Calculated properties

Q: What does GGA-PBEsol give for the neutral aluminum vacancy (site 1 of 4) in Al4RuTaTi2 (Pmm2, No. 25) (supercell of 32 atoms)?
A: The electronic DOS in a window of about ±0.4 eV centered on the Fermi energy is 0.701 states/eV per atom.